| compound | space group | case | theory | remark | result |
|---|---|---|---|---|---|
| WHfC | P3m1, #156 | - | SevenNet-l3i5 (machine-learned potential) | - | compression modulus 246 GPa |
| HfSe2 | P21/c | (001) surface, 13.2 Å film | HSE06@PBE | - | EA 4.0 eV |
| gamma-CuTi (001) surface | P4/nmm, #129 | film thickness 11.7 Å | PBEsol | - | N(E) within ~0.2 eV of EF 1.091 states/eV per atom |
| rhombohedral Sb2Se3 | R-3m, #166 | neutral hydrogen interstitial (H_i), Se-rich environment, 35 atoms per supercell | PBE+D3 | doubtful: it includes the strain energy of another functional's geometry | defect formation enthalpy ΔHf 1.2 eV |
| MgZnSnO4 | Imma | - | MACE-MPA-0 (machine-learned potential) | - | ΔEf -2.0 eV per atom |
| MoTaS2Se2 | P3m1 | neutral Mo vacancy, 24-atom cell, from the pure elements | MACE-MPA-0 (machine-learned potential) | doubtful: it includes the strain energy of another functional's geometry | defect formation enthalpy ΔHf 4.3 eV |
| Al3InSc2N6 | P31m, #157 | - | PBEsol | - | static dielectric constant 11 |
| AlGa4N5 | R3m, #160 | silicon on the gallium site (Si_Ga) (site 2 of 4), site fraction 1/16 | PBEsol | - | substitution energy 0.2 eV |
| Pt3Sc2Si2 (010) surface | Pbam, #55 | film thickness 13.0 Å | r²SCAN | - | E_surf 1.9 J/m² |
| Cd4TeS3 | Pm-3m, #221 | - | PBE | - | N(E) within ~0.4 eV of EF 0.147 states/eV per atom |
| NiSi2 | Fm-3m, #225 | - | LAK | doubtful | N(E) within ~0.4 eV of EF 0.256 states/eV per atom |
| Nb3TaAsP3 (010) surface | Cm, #8 | film thickness 8.4 Å | PET-OMat-S (machine-learned potential) | - | E_surf 2.5 J/m² |